the gas-phase silylation ScCp3 + SiH4 → Sc(SiH3)Cp2 + CpH by r2SCAN-D4//ωB97X-D3(BJ) (remark: not checked against measurements; the saddle lies below the separated products) → enthalpy barrier at 298 K with respect to the free reactants on the singlet potential energy surface 76.1 kJ mol⁻¹